First-principles data

According to r²SCAN, hexagonal AsHf3P2 (No. 194) has a band centre from the Fermi level (filled shells, P 3p) of -4.70 eV.
At the r2SCAN+rVV10 level, AuGaTe2 (Pna21) shows a band centre from the Fermi level (filled shells, Te 5s) of -12.00 eV, an electrons per atom (filled shells, Te 5p) of 4.3 and a band centre from the Fermi level (filled shells, Te 5p) of -3.51 eV.